First-principles data

r2SCAN with semicore states predicts that an O atom (bonded to 3 Ga at 1.84 to 1.90 Å) in non-crystalline In-Ga oxide of metal composition In:Ga = 1:2 (no defects, quench #7) (remark: such values missed their lab check; a learned potential made the glass) has a ¹⁷O quadrupole coupling C_Q (eQV_zz/h) of 6.16 MHz.
r2SCAN meta-GGA gives an O atom (bonded to 2 Ga and 1 Zn; to 3 Ga without the defect; 2.73 Å from the defect) at an O vacancy (charge +2; the missing O was bonded to 3 Ga; nearest metals Ga at 2.1 Å, Ga at 2.6 Å, Ga at 2.7 Å, Ga at 2.9 Å and Ga at 3.8 Å) in amorphous Ga-Zn oxide (Ga:Zn = 5:1) (remark: such values missed their lab check; a learned potential made the glass; includes a lasting rearrangement of the glass) a ¹⁷O quadrupole coupling C_Q (eQV_zz/h) of -5.85 MHz and an EFG asymmetry parameter η of 0.73.
r2SCAN meta-GGA gives an O atom (bonded to 2 In and 1 Ga; 3.20 Å from the defect) at an O vacancy (charge +2; the missing O was bonded to 3 In and 1 Ga; nearest metals In at 2.3 Å, Ga at 2.4 Å, In at 2.6 Å, In at 2.8 Å and In at 3.8 Å) in non-crystalline In-Ga oxide of metal composition In:Ga = 1:1 (remark: such values missed their lab check; a learned potential made the glass) a ¹⁷O quadrupole coupling C_Q (eQV_zz/h) of 4.71 MHz and an EFG asymmetry parameter η of 0.66.
LAK on r2SCAN geometries gives an O atom (bonded to 1 In and 2 Ga; 2.85 Å from the defect) at interstitial H (charge -1; as H on metal; nearest metals Ga at 1.6 Å, Ga at 2.9 Å, In at 3.4 Å, In at 3.4 Å and Ga at 3.5 Å) in non-crystalline In-Ga oxide of metal composition In:Ga = 1:5 (remark: such values missed their lab check; a learned potential made the glass; usually not the lowest form at this charge) a ¹⁷O quadrupole coupling C_Q (eQV_zz/h) of 5.00 MHz.
r2SCAN meta-GGA gives an O atom (bonded to 2 In and 1 Zn; 3.96 Å from the defect) at interstitial H (charge -1; as a hydroxyl; nearest metals Zn at 2.5 Å, Zn at 2.5 Å, Zn at 2.7 Å, Ga at 2.8 Å and In at 3.1 Å) in amorphous multicomponent oxide with In, Ga and Zn cations in a mole ratio of 1:1:2 (remark: such values missed their lab check; a learned potential made the glass; it may ionize in a larger cell; metals trap two of the electrons, and in HSE06 such forms are almost never as stable as charge +1; includes a lasting rearrangement of the glass) a ¹⁷O quadrupole coupling C_Q (eQV_zz/h) of 3.84 MHz and an EFG asymmetry parameter η of 0.69.
HSE06 on r2SCAN geometries predicts that an O atom (bonded to 3 In and 1 Ga; 3.69 Å from the defect) at interstitial H (charge -1; as H on metal; nearest metals Zn at 1.8 Å, In at 1.9 Å, Ga at 2.6 Å, Ga at 3.0 Å and In at 3.0 Å) in amorphous In-Ga-Zn oxide (In:Ga:Zn = 3:2:1) (remark: such values missed their lab check; a learned potential made the glass; usually not the lowest form at this charge) has a ¹⁷O quadrupole coupling C_Q (eQV_zz/h) of -3.90 MHz.
HSE06 on r2SCAN geometries gives an O atom (of a hydroxyl; neighbours In at 2.25 Å (which has 6 O), In at 2.25 Å (6 O), In at 2.63 Å (6 O); H at 0.972 Å; 0.97 Å from the defect) at interstitial H (charge +1; as a hydroxyl; nearest metals Ga at 2.5 Å, In at 2.5 Å, In at 2.6 Å, In at 2.6 Å and In at 3.1 Å) in non-crystalline In-Ga oxide of metal composition In:Ga = 3:1 (remark: such values missed their lab check; a learned potential made the glass) a ¹⁷O quadrupole coupling C_Q (eQV_zz/h) of -5.71 MHz and an EFG asymmetry parameter η of 0.47.
LAK on r2SCAN geometries gives an O atom (bonded to 3 In; 2.80 Å from the defect) at an O vacancy holding two H (charge +2; as one H on metal and a hydroxyl; the missing O was bonded to 1 In, 2 Ga and 1 Zn; nearest metals Ga at 1.7 Å, Zn at 2.0 Å, In at 2.2 Å, Ga at 2.9 Å and In at 3.8 Å) in amorphous multicomponent oxide with In, Ga and Zn cations in a mole ratio of 2:1:1 (remark: such values missed their lab check; a learned potential made the glass) a ¹⁷O quadrupole coupling C_Q (eQV_zz/h) of -3.10 MHz.
HSE06 on r2SCAN geometries predicts that an O atom (bonded to 3 In and 1 Ga; 3.86 Å from the defect) at an O vacancy holding one H (charge +1; as H on metal; the missing O was bonded to 4 In; nearest metals In at 2.0 Å, In at 2.2 Å, In at 2.3 Å, In at 2.6 Å and In at 3.6 Å) in non-crystalline In-Ga oxide of metal composition In:Ga = 2:1 (remark: such values missed their lab check; a learned potential made the glass) has a ¹⁷O quadrupole coupling C_Q (eQV_zz/h) of -2.01 MHz.
r2SCAN meta-GGA predicts that an O atom (bonded to 1 In, 1 Ga and 2 Zn; 3.63 Å from the defect) at interstitial H (charge -1; as a hydroxyl; nearest metals Ga at 2.4 Å, Ga at 2.6 Å, Ga at 2.6 Å, Zn at 2.7 Å and Zn at 2.8 Å) in amorphous In-Ga-Zn oxide (In:Ga:Zn = 1:1:4) (remark: such values missed their lab check; a learned potential made the glass; it may ionize in a larger cell; metals trap two of the electrons, and in HSE06 such forms are almost never as stable as charge +1; includes a lasting rearrangement of the glass) has a ¹⁷O quadrupole coupling C_Q (eQV_zz/h) of -2.39 MHz and an EFG asymmetry parameter η of 0.77.
HSE06 on r2SCAN geometries gives an O atom (bonded to 3 In and 1 Ga; 3.98 Å from the defect) at an O vacancy (charge +2; the missing O was bonded to 3 In and 1 Ga; nearest metals In at 2.0 Å, In at 2.2 Å, Ga at 2.4 Å, In at 2.8 Å and Zn at 3.6 Å) in amorphous InGaZnO4 of low density (4.75 g/cm³) (remark: such values missed their lab check; a learned potential made the glass; includes a lasting rearrangement of the glass) a ¹⁷O quadrupole coupling C_Q (eQV_zz/h) of 4.04 MHz.
LAK on r2SCAN geometries predicts that an O atom (bonded to 1 In, 1 Ga and 2 Zn; 3.16 Å from the defect) at an O vacancy (charge +2; the missing O was bonded to 2 In and 1 Ga; nearest metals Ga at 2.0 Å, In at 2.2 Å, In at 2.5 Å, Ga at 3.3 Å and Zn at 3.6 Å) in amorphous In-Ga-Zn oxide (In:Ga:Zn = 2:1:2) (remark: such values missed their lab check; a learned potential made the glass; includes a lasting rearrangement of the glass) has a ¹⁷O quadrupole coupling C_Q (eQV_zz/h) of 2.17 MHz.
LAK on r2SCAN geometries gives an O atom (bonded to 3 Ga at 1.87 to 1.92 Å) (the lower in coupling of 2 such) in amorphous Ga-Zn oxide (Ga:Zn = 2:1) (defect-free, quenched sample 7) (remark: such values missed their lab check; a learned potential made the glass) a ¹⁷O quadrupole coupling C_Q (eQV_zz/h) of 5.11 MHz.
LAK on r2SCAN geometries predicts that an O atom (bonded to 1 In and 3 Zn; 3.58 Å from the defect) at an O vacancy holding two H (charge 0; as two H on metals; the missing O was bonded to 3 In and 1 Zn; nearest metals In at 1.7 Å, Zn at 2.3 Å, In at 2.4 Å, In at 2.7 Å and In at 3.6 Å) in non-crystalline In-Zn oxide of metal composition In:Zn = 1:3 (remark: such values missed their lab check; a learned potential made the glass) has a ¹⁷O quadrupole coupling C_Q (eQV_zz/h) of 3.84 MHz.
LAK on r2SCAN geometries gives an O atom (bonded to 2 In and 2 Ga at 1.89 to 2.42 Å) in amorphous multicomponent oxide with In, Ga and Zn cations in a mole ratio of 2:3:1 (no defects, quench #3) (remark: such values missed their lab check; a learned potential made the glass) a ¹⁷O quadrupole coupling C_Q (eQV_zz/h) of 1.96 MHz.
HSE06 on r2SCAN geometries predicts that an O atom (bonded to 4 Zn; 3.09 Å from the defect) at an O vacancy (charge 0; the missing O was bonded to 1 Ga and 2 Zn; nearest metals Zn at 1.3 Å, Ga at 1.6 Å, Zn at 1.7 Å, Zn at 3.4 Å and Ga at 3.5 Å) in non-crystalline Ga-Zn oxide of metal composition Ga:Zn = 1:2 (remark: such values missed their lab check; a learned potential made the glass) has a ¹⁷O quadrupole coupling C_Q (eQV_zz/h) of 1.89 MHz.
LAK on r2SCAN geometries predicts that an O atom (bonded to 1 Ga and 2 Zn; 2.83 Å from the defect) at interstitial H (charge -1; as H on metal; nearest metals Zn at 1.6 Å, Zn at 1.8 Å, Ga at 3.1 Å, Ga at 3.1 Å and Zn at 3.3 Å) in non-crystalline Ga-Zn oxide of metal composition Ga:Zn = 1:1 (remark: such values missed their lab check; a learned potential made the glass; usually not the lowest form at this charge) has a ¹⁷O quadrupole coupling C_Q (eQV_zz/h) of 4.11 MHz.
LAK on r2SCAN geometries predicts that an O atom (bonded to 4 In; 2.75 Å from the defect) at an O vacancy holding two H (charge 0; as two H on metals; the missing O was bonded to 4 In; nearest metals In at 2.1 Å, In at 2.2 Å, In at 2.4 Å, In at 2.9 Å and In at 3.9 Å) in am-In2O3 (remark: such values missed their lab check; a learned potential made the glass) has a ¹⁷O quadrupole coupling C_Q (eQV_zz/h) of 4.17 MHz.
LAK on r2SCAN geometries predicts that an O atom (bonded to 3 In and 1 Zn at 2.05 to 2.23 Å) (the lower in coupling of 2 such) in non-crystalline In-Zn oxide of metal composition In:Zn = 5:1 (no defects, quench #7) (remark: such values missed their lab check; a learned potential made the glass) has a ¹⁷O quadrupole coupling C_Q (eQV_zz/h) of -2.10 MHz.
r2SCAN meta-GGA gives an O atom (bonded to 1 In and 3 Zn; 2.46 Å from the defect) at an O vacancy holding two H (charge 0; as two H on metals; the missing O was bonded to 3 In and 1 Zn; nearest metals Zn at 1.9 Å, In at 2.1 Å, In at 2.2 Å, In at 2.8 Å and In at 3.0 Å) in non-crystalline In-Zn oxide of metal composition In:Zn = 1:1 (remark: such values missed their lab check; a learned potential made the glass) a ¹⁷O quadrupole coupling C_Q (eQV_zz/h) of 2.21 MHz and an EFG asymmetry parameter η of 0.85.
HSE06 on r2SCAN geometries gives an O atom (of a hydroxyl; neighbours In at 2.06 Å (which has 6 O), In at 2.42 Å (5 O); H at 0.983 Å; 0.98 Å from the defect) at interstitial H (charge +1; as a hydroxyl; nearest metals Ga at 2.4 Å, In at 2.6 Å, Zn at 2.9 Å, In at 3.1 Å and In at 3.2 Å) in amorphous In-Ga-Zn oxide (In:Ga:Zn = 5:1:6) (remark: such values missed their lab check; a learned potential made the glass; the sign means little, as η is near 1) a ¹⁷O quadrupole coupling C_Q (eQV_zz/h) of 5.64 MHz and an EFG asymmetry parameter η of 0.93.
LAK on r2SCAN geometries predicts that an O atom (bonded to 2 In and 1 Ga; 2.40 Å from the defect) at an O vacancy holding one H (charge -1; as H on metal; the missing O was bonded to 3 In; nearest metals In at 1.8 Å, In at 2.2 Å, In at 2.2 Å, In at 2.9 Å and In at 3.6 Å) in amorphous multicomponent oxide with In, Ga and Zn cations in a mole ratio of 10:1:1 (remark: such values missed their lab check; a learned potential made the glass; it may ionize in a larger cell; metals trap two of the electrons, and in HSE06 such forms are almost never as stable as charge +1) has a ¹⁷O quadrupole coupling C_Q (eQV_zz/h) of 3.23 MHz.
LAK on r2SCAN geometries predicts that an O atom (bonded to 2 In, 1 Ga and 1 Zn at 1.88 to 2.38 Å) in amorphous multicomponent oxide with In, Ga and Zn cations in a mole ratio of 2:1:3 (no defects, quench #7) (remark: such values missed their lab check; a learned potential made the glass) has a ¹⁷O quadrupole coupling C_Q (eQV_zz/h) of 2.18 MHz.
HSE06 on r2SCAN geometries predicts that an O atom (bonded to 1 In and 2 Ga; 3.95 Å from the defect) at interstitial H (charge +1; as a hydroxyl; nearest metals Ga at 2.3 Å, Zn at 2.3 Å, Ga at 2.4 Å, Ga at 2.5 Å and In at 2.8 Å) in amorphous multicomponent oxide with In, Ga and Zn cations in a mole ratio of 1:4:1 (remark: such values missed their lab check; a learned potential made the glass) has a ¹⁷O quadrupole coupling C_Q (eQV_zz/h) of 5.55 MHz.
r2SCAN meta-GGA gives an O atom (bonded to 4 In; 3.88 Å from the defect) at interstitial H (charge -1; as a hydroxyl; nearest metals In at 2.4 Å, In at 2.6 Å, Zn at 2.7 Å, Zn at 2.7 Å and In at 2.8 Å) in non-crystalline In-Zn oxide of metal composition In:Zn = 2:1 (remark: such values missed their lab check; a learned potential made the glass; it may ionize in a larger cell; metals trap two of the electrons, and in HSE06 such forms are almost never as stable as charge +1) a ¹⁷O quadrupole coupling C_Q (eQV_zz/h) of 1.78 MHz and an EFG asymmetry parameter η of 0.61.
LAK on r2SCAN geometries predicts that an O atom (bonded to 3 In and 1 Zn; 3.76 Å from the defect) at interstitial H (charge +1; as a hydroxyl; nearest metals Zn at 2.3 Å, Zn at 2.4 Å, In at 2.5 Å, Zn at 2.5 Å and Zn at 2.6 Å) in non-crystalline In-Zn oxide of metal composition In:Zn = 1:2 (remark: such values missed their lab check; a learned potential made the glass) has a ¹⁷O quadrupole coupling C_Q (eQV_zz/h) of 2.64 MHz.
LAK on r2SCAN geometries predicts that an O atom (bonded to 3 In at 2.08 to 2.18 Å) in amorphous multicomponent oxide with In, Ga and Zn cations in a mole ratio of 3:1:1 (no defects, quench #7) (remark: such values missed their lab check; a learned potential made the glass) has a ¹⁷O quadrupole coupling C_Q (eQV_zz/h) of 4.43 MHz.
r2SCAN with semicore states gives an O atom (bonded to 4 Ga at 1.83 to 2.31 Å) in am-Ga2O3 (no defects, quench #5) (remark: such values missed their lab check; a learned potential made the glass) a ¹⁷O quadrupole coupling C_Q (eQV_zz/h) of -3.31 MHz.
HSE06 on r2SCAN geometries predicts that an O atom (bonded to 4 Zn; 3.54 Å from the defect) (the higher in coupling of 2 such) at interstitial H (charge +1; as a hydroxyl; nearest metals Zn at 2.3 Å, Zn at 2.3 Å, Zn at 2.6 Å, Zn at 2.6 Å and Zn at 2.7 Å) in non-crystalline In-Zn oxide of metal composition In:Zn = 1:5 (remark: such values missed their lab check; a learned potential made the glass) has a ¹⁷O quadrupole coupling C_Q (eQV_zz/h) of 2.80 MHz.
r2SCAN meta-GGA predicts that an O atom (bonded to 2 In, 1 Ga and 1 Zn; 3.21 Å from the defect) at an O vacancy with one H 3.9 Å away (charge -1; as H on metal; the missing O was bonded to 2 Ga and 1 Zn; the metals nearest to the vacant site are Ga at 1.3 Å, Ga at 2.1 Å, In at 2.1 Å, Ga at 3.3 Å and Ga at 3.4 Å) in amorphous multicomponent oxide with In, Ga and Zn cations in a mole ratio of 1:2:1 (remark: such values missed their lab check; a learned potential made the glass; metals trap two of the electrons, and in HSE06 such forms are almost never as stable as charge +1) has a ¹⁷O quadrupole coupling C_Q (eQV_zz/h) of -1.68 MHz and an EFG asymmetry parameter η of 0.43.
r2SCAN meta-GGA predicts that an O atom (bonded to 1 In, 1 Ga and 1 Zn; to 3 In and 1 Zn without the defect; 3.02 Å from the defect) at an O vacancy holding one H (charge -1; as H on metal; the missing O was bonded to 1 In and 3 Zn; nearest metals Zn at 1.7 Å, Zn at 1.9 Å, In at 2.0 Å, Zn at 2.1 Å and Zn at 3.3 Å) in amorphous multicomponent oxide with In, Ga and Zn cations in a mole ratio of 3:1:2 (remark: such values missed their lab check; a learned potential made the glass; it may ionize in a larger cell; metals trap two of the electrons, and in HSE06 such forms are almost never as stable as charge +1) has a ¹⁷O quadrupole coupling C_Q (eQV_zz/h) of 3.80 MHz and an EFG asymmetry parameter η of 0.66.